[r2SCAN] Co2NiCu2 (space group Immm), (001) surface, 12.4 Å film: magnetic moment = 0.9 μB/atom
[PBEsol] Co-Cu compound CoCu₂ (space group Fm3̄m, cubic): magnetic moment = 0.6 μB/atom